Computed values

1. Cu₄Si (space group I4/m): r2SCAN meta-GGA (remark: metallic, and in good metals electrons carry most of the heat) electronic heat conductivity λ_e at 300 K by the Wiedemann–Franz–Lorenz law 130 W/(m·K), K/μ 2.73, longitudinal wave speed c_L 5.52 km s⁻¹, S-wave velocity V_S 2.74 km s⁻¹, Debye sound velocity v_D 3.07 km s⁻¹, Debye temp. 404 K, κ_min 1.2 W/(m·K)
2. TiNbGeC (space group P-6m2): r2SCAN meta-GGA (remark: metallic, and in good metals electrons carry most of the heat) electronic heat conductivity λ_e at 300 K by the Wiedemann–Franz–Lorenz law 17 W/(m·K), K/μ 2.56, longitudinal wave speed c_L 6.42 km s⁻¹, S-wave velocity V_S 3.25 km s⁻¹, Debye sound velocity v_D 3.64 km s⁻¹, Debye temp. 452 K, κ_min 1.3 W/(m·K)